DFT results

compound & space group & method & result \\
\hline
cubic C3 N1 Ti4 & Pm-3m & DFT-r2SCAN & density 5.04 g/cm³; energy above competing phases -2 meV/atom; cohesive energy 7.05 eV/atom; states at Fermi level 0.21 per eV per atom \\
rhombohedral ordered Sn0.5Ge2.5As & R3m & r2SCAN+rVV10 & density 5.52 g/cm³; energy above competing phases 46 meV/atom; cohesive energy 3.73 eV/atom; states at Fermi level 0.07 per eV per atom \\
LaPtSb & F-43m & DFT-r2SCAN & density 9.47 g/cm³; energy above competing phases 43 meV/atom; cohesive energy 5.35 eV/atom \\
monoclinic lanthanum diselenide & P21/c & r2SCAN+rVV10 & density 6.33 g/cm³; energy above competing phases -11 meV/atom; cohesive energy 5.25 eV/atom \\
orthorhombic Bi2 In1 Lu1 S6 & Pmn21 & r2SCAN+rVV10 & density 6.16 g/cm³; energy above competing phases 19 meV/atom; cohesive energy 4.07 eV/atom \\
Ca3Y2Te6 & C2/m & r2SCAN+rVV10 & density 4.82 g/cm³; energy above competing phases 20 meV/atom; cohesive energy 4.56 eV/atom \\
rhombohedral Ag1 O3 Tc1 & R-3c & DFT-r2SCAN & density 7.45 g/cm³; energy above competing phases 135 meV/atom; cohesive energy 4.63 eV/atom; states at Fermi level 0.34 per eV per atom \\
tetragonal Be4 Hg1 Te5 & I-4m2 & DFT-r2SCAN & density 5.83 g/cm³; energy above competing phases 37 meV/atom; cohesive energy 3.08 eV/atom \\
Mg2PdTe2 & I-42d & DFT-r2SCAN & density 5.78 g/cm³; energy above competing phases 58 meV/atom; cohesive energy 3.25 eV/atom \\
Li3Fe13Co32Sn14P2 & P-4m2 & DFT-r2SCAN & density 8.81 g/cm³; energy above competing phases 76 meV/atom; cohesive energy 4.29 eV/atom; states at Fermi level 0.18 per eV per atom \\
monoclinic ordered PtGe0.5Si0.5 & P21/m & DFT-PBEsol & density 13.10 g/cm³; energy above competing phases -3 meV/atom; states at Fermi level 0.25 per eV per atom \\
Rb2ZnTe2 & P42/mcm & r2SCAN+rVV10 & density 4.33 g/cm³; energy above competing phases 34 meV/atom; cohesive energy 2.67 eV/atom \\
monoclinic Be1 Cu2 Si1 Te4 & Pc & r2SCAN+rVV10 & density 5.65 g/cm³; energy above competing phases 13 meV/atom; cohesive energy 3.54 eV/atom \\
orthorhombic Bi1 Ni1 Se1 & Pmn21 & r2SCAN+rVV10 & density 9.37 g/cm³; energy above competing phases 5 meV/atom; cohesive energy 3.66 eV/atom; states at Fermi level 0.50 per eV per atom \\
hexagonal F6 Sb2 Th3 & P-62m & r2SCAN+rVV10 & density 8.11 g/cm³; energy above competing phases 103 meV/atom; cohesive energy 6.01 eV/atom \\
monoclinic Mo1 Te4 Ti1 & C2/m & r2SCAN+D4 & density 6.66 g/cm³; energy above competing phases 52 meV/atom; states at Fermi level 0.30 per eV per atom \\